DFT results

* TaNbC in Pnma: PBEsol formation energy from the elements -0.62 eV atom⁻¹
* TlNi₂GeVO₇ in R3̄, (0001) slab: r²SCAN+U ionization potential (IP) 5.73 eV
* KZr₄N₅ in R3̄m: r²SCAN+rVV10 density 5.94 g/cc, energy relative to competing phases -1 meV atom⁻¹, cohesive energy of the solid 6.65 eV atom⁻¹, N(EF) 0.15 per eV per atom
* HoZnPO in R3̄m: HSE06 (remark: 4f levels left out) computed Eg (direct) 1.99 eV